Calculated properties

| compound | system | theory | remark | core-level C 1s binding energy (from the vacuum level of the adsorbate-free surface, calibrated to one measured line) [eV] |
|---|---|---|---|---|
| pristine surface of amorphous HfO2 | C atom (in C3H9Si; bonded to 3 H and Si; C-Si 1.85 Å; one of 2 alike) of reacted SiMe3Cl (split into C3H9Si (on O) and Cl (on Hf)), areal coverage of 0.84 per square nanometer | HSE06 ΔSCF on r²SCAN+rVV10 geometries | its lab check passed, but had no case like this; one small patch, and a learned potential made the glass; other products may be lower | 289.03 |
| amorphous Al2O3 surface at a coverage of 7.2 F atoms per nm² | C atom (bonded to H, O and 2 C) of intact adsorbed AlMe2(OiPr), areal coverage of 0.90 per square nanometer | HSE06 ΔSCF on r²SCAN+rVV10 geometries | its lab check passed, but had no case like this; one small patch, and a learned potential made the glass; the surface is metastable, as it has a lower form; a bond of the surface opens | 292.83 |